N2TiZn in I-42d, +1.5% biaxial strain in the (001) plane / r²SCAN / ε⊥ (normal to the (001) plane) -1.937 %
AgGa2NaTe4 in I-4, -0.75% biaxial strain in the (001) plane / HSE06 / ε⊥ (normal to the (001) plane) 1.122 %
AgK2O4Sb in I-4, -2% biaxial strain in the (001) plane / r²SCAN / ε⊥ (normal to the (001) plane) 3.704 %
GaLiSSe in I212121, +1.5% biaxial strain in the (001) plane / r²SCAN / ε⊥ (normal to the (001) plane) -1.886 %